Simulation summary

| crystal | symmetry | method | result |
|---|---|---|---|
| Ni3PtTe8 | C2/m | r²SCAN+rVV10 | Ni 3d partial density of states at the Fermi level per eV per Ni atom 0.64; Pt 5d partial density of states at the Fermi level per eV per Pt atom 0.22; Te 5s partial density of states at the Fermi level per eV per Te atom 0.030; Te 5p partial density of states at the Fermi level per eV per Te atom 0.44 |
| Hf4NiCuAs2 | Pm | r2SCAN | Hf 5d partial density of states at the Fermi level per eV per Hf atom 0.82; Ni 3d partial density of states at the Fermi level per eV per Ni atom 0.57; Cu 3d partial density of states at the Fermi level per eV per Cu atom 0.17; As 4s partial density of states at the Fermi level per eV per As atom 0.009; As 4p partial density of states at the Fermi level per eV per As atom 0.070 |
| Sc8C4N | R-3m | r2SCAN | Sc 3d partial density of states at the Fermi level per eV per Sc atom 0.25; C 2p partial density of states at the Fermi level per eV per C atom 0.051; N 2p partial density of states at the Fermi level per eV per N atom 0.022 |
| Ni12ZnSn3 | P4/mmm | r2SCAN | Ni 3d partial density of states at the Fermi level per eV per Ni atom 0.74; Zn 3d partial density of states at the Fermi level per eV per Zn atom 0.016; Sn 5s partial density of states at the Fermi level per eV per Sn atom 0.075; Sn 5p partial density of states at the Fermi level per eV per Sn atom 0.13 |
| Rh2GaP | P21/c | r2SCAN | Rh 4d partial density of states at the Fermi level per eV per Rh atom 0.36; Ga 4s partial density of states at the Fermi level per eV per Ga atom 0.044; Ga 4p partial density of states at the Fermi level per eV per Ga atom 0.27; P 3p partial density of states at the Fermi level per eV per P atom 0.22 |
| YCo5P3 | Pnma | r2SCAN | Y 4d partial density of states at the Fermi level per eV per Y atom 0.27; Co 3d partial density of states at the Fermi level per eV per Co atom 0.51; P 3p partial density of states at the Fermi level per eV per P atom 0.13 |
| Ca2Rh4PdSb3 | P-4m2 | r2SCAN | Ca 3d partial density of states at the Fermi level per eV per Ca atom 0.33; Rh 4d partial density of states at the Fermi level per eV per Rh atom 0.77; Pd 4d partial density of states at the Fermi level per eV per Pd atom 0.82; Sb 5s partial density of states at the Fermi level per eV per Sb atom 0.046; Sb 5p partial density of states at the Fermi level per eV per Sb atom 0.48 |
| Ag2Mg2F7 | Fd-3m | r2SCAN | Ag 4d partial density of states at the Fermi level per eV per Ag atom 0.85; F 2p partial density of states at the Fermi level per eV per F atom 0.099 |